compound; space group; system; functional; remark; result
α-quartz silica; -; (Zr_Si + Zr_Si) complex, charge -1, spin 1/2, about C1 symmetry, nucleus: Zr with 4 O at 1.97 to 1.99 Å, part of the defect and with the most spin; DD-PBE0 on HSE06 geometries; "not checked against measurements; a lower, rearranged state exists"; CQ(⁹¹Zr) 57.7 MHz
titanium; P6_3/mmc, no. 194; Ti-site Ir at the energy barrier top for 1/3[-12-10] shear on (10-10); RPBE on r²SCAN geometries; "not checked against measurements; the reference site may not be converged"; "E_seg at the site nearest the fault plane, negative for binding -0.300 eV; E_seg at the most stable site near the fault, negative for binding -0.532 eV"
substrate-free Hf0.5Zr0.5O2 film 8 cation layers thick, cut parallel to the (110) plane of the monoclinic P21/c crystal; -; Hf and Zr on alternating planes, each surface covered with 1 NH3 per 38 Å² cell; r²SCAN+rVV10; "not checked against measurements; sensitive to the arrangement of H"; "interplanar spacing of cation planes 1 and 2, indexed from the surface with the higher vacuum energy level 1.269 Å; interplanar spacing of cation planes 2 and 3, indexed from the surface with the higher vacuum energy level 2.260 Å; interplanar spacing of cation planes 3 and 4, indexed from the surface with the higher vacuum energy level 1.434 Å; interplanar spacing of cation planes 4 and 5, indexed from the surface with the higher vacuum energy level 2.173 Å; interplanar spacing of cation planes 5 and 6, indexed from the surface with the higher vacuum energy level 1.435 Å; interplanar spacing of cation planes 6 and 7, indexed from the surface with the higher vacuum energy level 2.257 Å"
gas-phase dissociation SnCl3(NHMe) → SnCl3 + NHMe; -; -; CCSD(T)//ωB97X-D3(BJ); not checked against measurements; ΔE_diss(0 K) 2.86 eV